{"formula": "tetragonal MoCu (110) surface", "sg": "P4/mmm", "case": "film thickness 9.0 Å", "xc": "DFT (r2SCAN)", "density of states within about 0.2 eV of the Fermi energy [states/eV per atom]": 1.139}
{"formula": "hexagonal YRhIn (10-10) surface", "sg": "P-62m", "case": "film thickness 19.2 Å", "xc": "DFT (PBEsol)", "density of states within about 0.2 eV of the Fermi energy [states/eV per atom]": 0.636}
{"formula": "Ba3Ga2Si4", "sg": "C2/m", "case": "(110) surface, 7.9 Å film", "xc": "DFT (PBEsol)", "density of states within about 0.2 eV of the Fermi energy [states/eV per atom]": 0.444}
{"formula": "Mg2InN", "sg": "R-3m", "case": "(11-20) surface, 9.6 Å film", "xc": "TM", "density of states within about 0.2 eV of the Fermi energy [states/eV per atom]": 0.291}
{"formula": "YIr4Ga6", "sg": "I-42m", "case": "(001) surface, 9.2 Å film", "xc": "DFT (LDA)", "density of states within about 0.2 eV of the Fermi energy [states/eV per atom]": 0.531}
{"formula": "cubic TiNb2Mo (110) surface", "sg": "F-43m", "case": "film thickness 6.8 Å", "xc": "DFT (LDA)", "density of states within about 0.2 eV of the Fermi energy [states/eV per atom]": 1.429}
{"formula": "Pt4Cu", "sg": "I4/m", "case": "(110) surface, 4.3 Å film", "xc": "hybrid DFT (HSE06)", "density of states within about 0.2 eV of the Fermi energy [states/eV per atom]": 0.795}
{"formula": "monoclinic Pd3AgTe (010) surface", "sg": "P21/m", "case": "film thickness 4.7 Å", "xc": "hybrid DFT (HSE06)", "density of states within about 0.2 eV of the Fermi energy [states/eV per atom]": 0.391}
{"formula": "orthorhombic Ti2IrRh", "sg": "Cmcm", "xc": "hybrid DFT (HSE06)", "density of states within about 0.2 eV of the Fermi energy [states/eV per atom]": 0.203}
{"formula": "tetragonal TaRuO4 (100) surface", "sg": "I41md", "case": "film thickness 10.2 Å", "xc": "r2SCAN+rVV10", "density of states within about 0.2 eV of the Fermi energy [states/eV per atom]": 0.199, "spin polarization ratio near the Fermi energy [%]": -99.65, "maximum local spin moment [Bohr magnetons]": 1.089}
{"formula": "hcp Ba", "sg": "P63/mmc", "xc": "r2SCAN+D3(BJ)", "density of states within about 0.2 eV of the Fermi energy [states/eV per atom]": 1.536, "mean carrier speed at the Fermi energy [10⁵ m/s]": 2.787}
{"formula": "triclinic ordered TiTa0.5Nb1.5 (010) surface", "sg": "P-1", "case": "film thickness 5.3 Å", "xc": "DFT (PBEsol)", "density of states within about 0.2 eV of the Fermi energy [states/eV per atom]": 1.772}
{"formula": "tetragonal MgMo4Ir5", "sg": "P4/mmm", "xc": "DFT (r2SCAN)", "density of states within about 0.2 eV of the Fermi energy [states/eV per atom]": 0.497}
{"formula": "cubic CrMn2Si (110) surface", "sg": "Fm-3m", "case": "film thickness 3.9 Å", "xc": "DFT (LDA)", "remark": "doubtful", "density of states within about 0.2 eV of the Fermi energy [states/eV per atom]": 0.836, "spin polarization ratio near the Fermi energy [%]": -5.95, "maximum local spin moment [Bohr magnetons]": 1.523}
{"formula": "trigonal PdAuSnSb (11-20) surface", "sg": "P3m1", "case": "film thickness 4.2 Å", "xc": "N12", "density of states within about 0.2 eV of the Fermi energy [states/eV per atom]": 0.491}
{"formula": "hexagonal Ca2HfIr3 (10-10) surface", "sg": "P63/mmc", "case": "film thickness 14.7 Å", "xc": "hybrid DFT (HSE06)", "remark": "doubtful", "density of states within about 0.2 eV of the Fermi energy [states/eV per atom]": 0.480}
{"formula": "tetragonal Zr4VCN4 (110) surface", "sg": "I4mm", "case": "film thickness 6.8 Å", "xc": "DFT (r2SCAN)", "density of states within about 0.2 eV of the Fermi energy [states/eV per atom]": 0.273, "spin polarization ratio near the Fermi energy [%]": 11.34, "maximum local spin moment [Bohr magnetons]": 1.482}
{"formula": "Y4Rh2Au", "case": "thin (10-11)-oriented layer, slab thickness of about 12 Å, indexed in the ordered cell, Y atoms nearest the surface replaced with La", "xc": "DFT (PBEsol)", "density of states within about 0.2 eV of the Fermi energy [states/eV per atom]": 0.772}
{"formula": "cubic CoAl12 (001) surface", "sg": "Im-3", "case": "film thickness 3.7 Å", "xc": "DFT (r2SCAN)", "remark": "doubtful: the k-mesh, or the interpolation on it, may be too coarse", "density of states within about 0.2 eV of the Fermi energy [states/eV per atom]": 0.517}
{"formula": "tetragonal Sc5Sb4S", "sg": "I4/mmm", "xc": "DFT (LDA)", "density of states within about 0.2 eV of the Fermi energy [states/eV per atom]": 0.295}
{"formula": "monoclinic Ir3Cu4Al3", "sg": "P2/m", "xc": "DFT (r2SCAN)", "density of states within about 0.2 eV of the Fermi energy [states/eV per atom]": 0.454}
{"formula": "orthorhombic VWMoGe6 (100) surface", "sg": "Fmm2", "case": "film thickness 4.6 Å", "xc": "MS0", "density of states within about 0.2 eV of the Fermi energy [states/eV per atom]": 0.647}
{"formula": "U3Si", "sg": "I4/mcm", "xc": "r2SCAN+SOC", "density of states within about 0.2 eV of the Fermi energy [states/eV per atom]": 1.956}
{"formula": "tetragonal Nb5W2 (100) surface", "sg": "I4/mmm", "case": "film thickness 6.4 Å", "xc": "optPBE-vdW", "density of states within about 0.2 eV of the Fermi energy [states/eV per atom]": 1.212}
{"formula": "rhombohedral Ru2RhCoAl4 (11-20) surface", "sg": "R3m", "case": "film thickness 10.4 Å", "xc": "DFT (r2SCAN)", "density of states within about 0.2 eV of the Fermi energy [states/eV per atom]": 0.517}
{"formula": "rhombohedral Pt2CuIn4", "sg": "R-3m", "xc": "r2SCAN+SOC", "density of states within about 0.2 eV of the Fermi energy [states/eV per atom]": 0.422}
{"formula": "orthorhombic SrAgAl2Si (100) surface", "sg": "Imm2", "case": "film thickness 8.4 Å", "xc": "HISS+SOC", "density of states within about 0.2 eV of the Fermi energy [states/eV per atom]": 0.342}
{"formula": "rhombohedral Ag7In6 (10-11) surface", "sg": "R-3m", "case": "film thickness 9.6 Å", "xc": "DFT (r2SCAN)", "density of states within about 0.2 eV of the Fermi energy [states/eV per atom]": 0.308}
{"formula": "tetragonal LaPd4Sn2 (100) surface", "sg": "P42/mnm", "case": "film thickness 4.0 Å", "xc": "DFT (r2SCAN)", "density of states within about 0.2 eV of the Fermi energy [states/eV per atom]": 0.719}
{"formula": "orthorhombic Ba3Ga2Ge2 (010) surface", "sg": "Immm", "case": "film thickness 10.0 Å", "xc": "WC", "density of states within about 0.2 eV of the Fermi energy [states/eV per atom]": 0.599}
{"formula": "Ti4MnCo5", "sg": "P4/mmm", "case": "(110) surface, 4.2 Å film", "xc": "DFT (PBEsol)", "density of states within about 0.2 eV of the Fermi energy [states/eV per atom]": 0.973, "spin polarization ratio near the Fermi energy [%]": -1.45, "maximum local spin moment [Bohr magnetons]": 3.317}
{"formula": "monoclinic Pd8SbSe2 (110) surface", "sg": "C2/m", "case": "film thickness 7.7 Å", "xc": "r2SCAN+SOC", "density of states within about 0.2 eV of the Fermi energy [states/eV per atom]": 0.530}